crystal, symmetry, lab value, theory, remark, heat of formation [eV per atom]
intermetallic Ta2AlSn3, "Fmm2, No. 42", -, vdW-DF-cx, doubtful: it includes the strain energy of another functional's geometry, 0.04
intermetallic Hf3TiRh4Bi4, "P-43m, No. 215", -, DFT-HSE06, -, -0.85
Hg2Mg3S4Se, "R3m, No. 160", -, DFT-r2SCAN, -, -1.07
rubidium lithium oxide (RbLiO), "F-43m, No. 216", -, SevenNet-0 (machine-learned potential), -, -0.88
Mg3HgTe4, Cmmm, -, DFT-PBEsol, -, -0.59
zirconium niobium tantalum germanide (ZrNbTa2Ge2), "P4mm, No. 99", -, PET-OMAD-S (machine-learned potential), -, -0.53
BaAs2B2O7, "R32, No. 155", -, r2SCAN+D3(BJ)-ATM, -, -2.31
Nb2Co, I4/mcm, -, PET-OMat-S (machine-learned potential), -, -0.15
strontium calcium arsenide (SrCa2As2), "P-3m1, No. 164", -, PET-OMAD-S (machine-learned potential), -, -1.17
Li4HgN2, R-3m, -, DFT-PBEsol, -, -0.33
SnSi4C5, "I-4m2, No. 119", -, MS2, doubtful: it includes the strain energy of another functional's geometry, 0.01
nickel zinc antimonide (Ni4ZnSb), "C2/m, No. 12", -, DFT (LDA), -, -0.09
In3AlAs2Sb2, P3m1, -, TPSS, doubtful: it includes the strain energy of another functional's geometry, -0.13
ScIrFeGa, F-43m, -, DFT-r2SCAN, -, -0.42
intermetallic Y2LuCd3, "P-3m1, No. 164", -, PET-OMat-S (machine-learned potential), -, -0.35
intermetallic PtAl3, "Pm-3m, No. 221", -, DFT-r2SCAN, -, -0.50
intermetallic MgTiAu4, "Cmmm, No. 65", -, rVV10, doubtful: it includes the strain energy of another functional's geometry, -0.45
ilmenite-type ZnTiO3, R-3, formation enthalpy = -309.1 kcal/mol (298 K), DFT-r2SCAN, -, -2.66
Ag2SiTe3, C2/c, -, DFT-PBEsol, -, 0.10
intermetallic Mg4RhNi, "I422, No. 97", -, optB86b-vdW, -, -0.27
aluminum rhodium nickel carbide (AlRh2NiC), "P4/mmm, No. 123", -, DFT-PBEsol, -, -0.27
IrAl3, P-3m1, -, PET-OMat-S (machine-learned potential), -, -0.31
HfTiSe4, Pmn21, -, DFT-r2SCAN, -, -1.24
Mg2HfTiO6, R3, -, DFT-HSE06, -, -3.17